Computed values

compound; space group; method; formation enthalpy [eV atom⁻¹]
CeZn6Al3; Cmmm, No. 65; r2SCAN; -0.20
Ti3MoC2Se2; P2_1/m, No. 11; PBE; -0.84
K9V2P4F5; I4mm; r2SCAN; -1.74
K2Mn2V9O17; P1, No. 1; r2SCAN+U; -2.40